{"compound": "O8 Si1 Ti1 Zr2", "space_group": "Cmm2", "method": "PBE+U", "remark": "doubtful", "conduction-band effective mass [m₀]": 1.60}